Computed values

BEEF-vdW predicts that Rb₂Pb₂S₃ [C2/m] has an electron band mass of 0.79 m0.
MACE-MPA-0 (machine-learned potential) predicts that TaVAl [Imma] has a V/N of 15.7 Å³ per atom.
optB88-vdW gives Y₃Sc₂Ga₂N₇ [R-3m] (remark: doubtful: it includes the strain energy of another functional's geometry) an E_f of -1.44 eV per atom.
HSE03+SOC predicts that La₂C [P-3m1] (lattice fixed to that of Y₂C) has a density of states N(E) averaged over approximately EF ± 0.2 eV of 0.362 states/eV per atom and an average band velocity magnitude at EF of 3.177 10⁵ m/s.
PET-OMat-S (machine-learned potential) predicts that SrScZn₂Ga₂ [P-3m1] has a lowest Γ-point phonon frequency excluding acoustic modes (imaginary reported as negative) of 81.23 cm⁻¹.
r²SCAN predicts that Ca₃SnTe₄ [I-42m] has an E_f of -1.22 eV per atom.
PET-OMat-S (machine-learned potential) predicts that ordered In₀.₇₅Al₀.₂₅Sb₀.₆₂₅As₀.₃₇₅ [Cm] has a bulk elastic modulus of 44 GPa.
GGA-PBEsol gives ordered Mg₀.₂₅Hg₀.₇₅S [P3m1] (+6.75% shear deformation between [1-100] and [0001]) (remark: without LO-TO splitting) a highest-frequency Γ mode without LO–TO splitting of 336 cm⁻¹.
r2SCAN+D3(BJ)-ATM gives Mg₂WO₅ [Cmcm] a V/N of 11.9 Å³ per atom.
PBEsol+SOC predicts that V₂Pt₃Zn [P4/mmm] (remark: doubtful: it includes the strain energy of another functional's geometry) has an E_f of -0.56 eV per atom.
SevenNet-l3i5 (machine-learned potential) gives Sc₃InO₆ [P-3m1] a G_VRH of 57.53 GPa, a Young's modulus (Voigt–Reuss–Hill average) of 152.9 GPa, an elastic stiffness constant C11 of 238.6 GPa, an elastic stiffness constant C12 of 147.7 GPa, an elastic stiffness constant C13 of 90.63 GPa and an elastic stiffness constant C33 of 216.6 GPa.
vdW-DF3-opt1 gives LaAgNiZn [R3m] a theoretical energy gap of 0.00 eV.
HSE predicts that YPdCdGe₂ [F222] has a V/N of 19.4 Å³ per atom.
HSEsol predicts that Sc6Sn2N [Fm-3m] has a theoretical energy gap of 0.00 eV.
HSE gives Y₃InO [Pm-3m] (lattice fixed to that of Y₃AlO) a density of states N(E) averaged over approximately EF ± 0.2 eV of 0.486 states/eV per atom.
HSE gives Na₂PbBr₄ [Cmmm] a theoretical energy gap of 4.11 eV.